{"compound": "GaPdSc", "space_group": "Pnma", "system": "r²SCAN geometry, b < a < c setting", "method": "r²SCAN + SOC + Boltzmann transport with a constant mean free path", "remark": "the same calculation in r2SCAN missed its lab check; a component's sign depends on the scattering that is assumed; so anisotropic that a polycrystal's value can lie far from the mean", "ordinary Hall coefficient R_0 at 295 K in a weak field parallel to a (negative for electron-like carriers) [×10⁻¹⁰ m³/C]": 3.86, "ordinary Hall coefficient for B ∥ b and ω_cτ ≪ 1 at 295 K (R_H < 0 for electrons) [×10⁻¹⁰ m³/C]": -0.336, "low-field ordinary R_H (295 K, H ∥ c) [×10⁻¹⁰ m³/C]": -0.684, "low-field ordinary Hall constant at 295 K, averaged over field directions (positive if hole-like) [×10⁻¹⁰ m³/C]": 0.945}
{"compound": "brookite TiO2 with 2 Zn for Ti and 2 O vacancies in 8 formula units", "system": "lowest-energy config. found, stress σ = 0, s.g. P21", "method": "r²SCAN+rVV10", "remark": "not checked against measurements; the brookite cell's phonons weren't tested", "average Zn bond length [Å]": 1.937, "effective coordination number (ECN) of zinc": 3.9, "average Ti bond length [Å]": 1.900, "effective coordination number (ECN) of titanium": 5.1}
{"compound": "non-crystalline InGaZnO4 formed by cooling at 3 kelvin per picosecond", "system": "O atom (bonded to 2 In, 1 Ga and 1 Zn; 3.48 Å from the defect) at an O vacancy holding one H (charge +1; as H on metal; the missing O was bonded to 2 Ga and 1 Zn; nearest metals Ga at 1.8 Å, Ga at 2.0 Å, Zn at 2.7 Å, Zn at 2.9 Å and Zn at 3.2 Å)", "method": "HSE06 on r²SCAN geometries", "remark": "such values missed their lab check; a learned potential made the glass; the sign means little, as η is near 1", "NQCC C_Q for ¹⁷O [MHz]": 2.27}
{"compound": "(2×1) reconstruction of clean Si(001)", "system": "band of the bend of SiH bonded to three Si (2 modes per cell) at the reacting site after the step SiH3Cl(g) → SiH2Cl* + H* (at the two atoms of one dimer (bare Si and bare Si)), cell area 2.4 nm²", "method": "r²SCAN+rVV10", "remark": "the product may have lower forms", "ω_harm (intensity-weighted mean) [cm^-1]": 616, "vibrational wavenumber in the harmonic approximation with hydrogen exchanged for deuterium [cm^-1]": 462}
{"compound": "substitutional Te on the Se site in a freestanding pentagonal PdSe2 monolayer", "method": "rev-vdW-DF2", "remark": "a lower bound, as the guest's own compounds aren't counted; not checked against measurements", "neutral-state formation energy at Se-rich chemical potentials, with solid tellurium as the Te source [eV]": 0.11, "neutral-state formation energy at Pd-rich chemical potentials, with solid tellurium as the Te source [eV]": -0.08}
{"compound": "SiMe3(NHSiMe3) adsorbed on TiN(111), with a full layer of O in the places of the next N, and H on one O in three", "system": "coverage 0.62 per nm², intact", "method": "r²SCAN+rVV10", "remark": "an idealized termination", "shortest donor-H-to-acceptor distance in O-H···N hydrogen bonds from the surface [Å]": 1.93, "largest Si-N bond length change, adsorbed minus free molecule [Å]": 0.032}
{"compound": "Al(C2H5)3* → Al(C2H5)2* + C2H5* on Al-terminated θ-CuAl2(001) with 21.9 preadsorbed Cu atoms per nm²", "system": "surface cell area 1.46 nm²", "method": "RPBE//rev-vdW-DF2", "remark": "the surface itself rearranges; the layer rearranges into a lower form than its reference; an adsorbed state may be short-lived; the layer has a lower arrangement that the search missed; counts from the reactant's rearranged layer; the layer is metastable", "E_TS − E_IS, with the adsorbed reactant as initial state [eV]": 0.29}
{"compound": "2H-MoSe2", "space_group": "P63/mmc", "system": "Ga on Mo's site", "method": "DD-RSH-CAM", "remark": "this method missed its lab check on levels", "ZPL position for electron capture by a center of charge 0 [eV]": 0.86, "d_FC (electron capture, initial charge state 0) [eV]": 0.04, "peak emission energy E_em for electron capture at charge 0 (if radiative) [eV]": 0.82, "emission FWHM at 300 K for electron capture in charge state 0 [eV]": 0.10}
{"compound": "decomposition of surface-bound CoH(PF3)3 to surface-bound CoH(PF3)2 and PF3 on silicon-terminated CoSi2(111)", "method": "harmonic transition-state theory on optB88-vdW//rev-vdW-DF2", "remark": "the same calculation in rev-vdW-DF2 missed its lab check on barriers", "log10 of the forward rate constant in s⁻¹ at 200 °C": 5.8, "log10 of the forward rate constant in s⁻¹ at 300 °C": 7.2, "log10 of the forward rate constant in s⁻¹ at 400 °C": 8.2, "log10 of the reverse rate constant in s⁻¹ at 300 °C, per site at unit coverages": 0.8}
{"compound": "CH2C adsorbed on Al-terminated Al3Ta(110)", "method": "rev-vdW-DF2", "Bader charge on the adsorbate (net) [e]": -1.79, "ΔΦ_ads at an area of 1.4 nm² per adsorbate [eV]": -0.02, "highest harmonic vibrational frequency of the adsorbate [cm^-1]": 2957}
{"compound": "Ni4YB", "space_group": "P6/mmm", "system": "cell and coordinates from the r²SCAN meta-GGA", "method": "r²SCAN + Boltzmann transport with a constant relaxation time", "remark": "this method missed its lab check on Hall coefficients for a constant mean free path; a component's sign depends on the scattering that is assumed; so anisotropic that a polycrystal's value can lie far from the mean", "ordinary Hall coefficient R_0 at 295 K in a weak field parallel to a (negative for electron-like carriers) [×10⁻¹⁰ m³/C]": 2.31, "low-field ordinary R_H (295 K, H ∥ c) [×10⁻¹⁰ m³/C]": 2.69, "low-field ordinary Hall constant at 295 K, averaged over field directions (positive if hole-like) [×10⁻¹⁰ m³/C]": 2.44}
{"compound": "the aqueous cleavage of the Si-O bond of Si(OSiH3)2(OH)-OH (a cluster model of SiO2) by HF", "system": "3 further explicit waters, etchant at 1 mol/L, associative path", "method": "ωB97M-V/C-PCM//B3LYP-D4", "remark": "this method missed its lab check", "ΔG of the reactant complex vs. separated reactants (25 °C) [kJ/mol]": 24.8, "Gibbs free energy difference ΔG at 25 °C of transition state 1 (Si-F formation accompanied by H transfer) with respect to the sum of the isolated reactants [kJ/mol]": 64.3, "relative free energy ΔG of the adduct IM1 at 25 °C (separated reactants taken as zero) [kJ/mol]": 49.5, "ΔG(TS2, 2 H transfers) vs. separated reactants at 25 °C [kJ/mol]": 66.8, "G(INT2, adduct) − G(separated reactants) at 25 °C [kJ/mol]": 24.0, "Gibbs free energy change from the isolated reactants to transition state 3 (silicon–oxygen bond scission) at 25 °C [kJ/mol]": 34.9}
{"compound": "gaseous Ir(CH3)F5", "method": "ωB97X-D3(BJ)", "electric dipole magnitude [D]": 3.66}
{"compound": "gas-phase reaction SeMe(OMe) → SeMe + OMe", "method": "ωB97M-V//PBE0-D3(BJ)", "remark": "not checked against measurements", "BDE at 298 K [kJ/mol]": 213.0, "Gibbs free energy of reaction at 298 K and 1 bar [kJ/mol]": 168, "Gibbs free energy of reaction at 500 K and 1 bar [kJ/mol]": 137, "Gibbs free energy of reaction at 700 K and 1 bar [kJ/mol]": 106}
{"compound": "BN", "space_group": "F-43m", "system": "interstitial Zr, in the lowest form on its migration path", "method": "DFT-PBEsol", "remark": "not checked against measurements", "relaxation volume ΔV_rel of the +2 charge state, Fermi energy at the valence band edge [Å3]": 26.7, "relaxation volume (charge state +2, electron reservoir at the CBM) [Å3]": 27.5}
{"compound": "amorphous In-Zn oxide (In:Zn = 1:3)", "system": "O atom (bonded to 1 In and 3 Zn; 3.11 Å from the defect) at interstitial H (charge -1; as a hydroxyl; nearest metals In at 2.4 Å, Zn at 2.5 Å, Zn at 2.6 Å, Zn at 2.8 Å and Zn at 2.9 Å)", "method": "LAK on r²SCAN geometries", "remark": "such values missed their lab check; a learned potential made the glass; it may ionize in a larger cell; metals trap two of the electrons, and in HSE06 such forms are almost never as stable as charge +1; includes a lasting rearrangement of the glass", "NQCC C_Q for ¹⁷O [MHz]": -1.62}